[DFT (r2SCAN)] RhNiCu2 (No. 119): elastic constant C12 = 167.9 GPa, elastic constant C13 = 173.0 GPa, elastic constant C33 = 253.1 GPa, elastic constant C44 = 106.5 GPa, largest spin moment on one atom = 0.806 μB, Poisson's ratio (Hill average) = 0.342
[CAM-B3LYP] ordered Al0.8In0.2As0.4Sb0.6 (No. 8): computed band gap = 4.37 eV
[DFT (LDA)] ordered Mg0.8Cd0.2Te (No. 160), neutral Te-site vacancy (site 3 of 5), vs. pure elements, 30 atoms/cell (remark: doubtful: it includes the strain energy of another functional's geometry): defect formation energy = 3.86 eV
[hybrid DFT (HSE06)] α-tin: density of states within about 0.4 eV of the Fermi level = 0.038 states/eV per atom